When a neutral Sb vacancy in In7As5Sb2 (Immm) (28-atom cell) is calculated with HSE, the density of states within about 0.4 eV of the Fermi level is 0.338 states/eV per atom.
We ran rev-vdW-DF2 on TiBrCl (Cm, #8) (remark: doubtful: it relaxed to a cell whose proportions differ from the given one's by over 8%) and found that its volume is 21 Å³ per atom.
We ran SevenNet-0 (machine-learned potential) on Hf2Ti2N3 (C2/m) and found that its formation energy is -1.6 eV per atom.
When a neutral Si-on-Ni antisite (next to 3 Ge and 3 Ni) in Sr2Ni4GeSi (P-3m1) (32-atom cell) is calculated with GGA-PBEsol, the density of states within about 0.4 eV of the Fermi level is 0.578 states/eV per atom.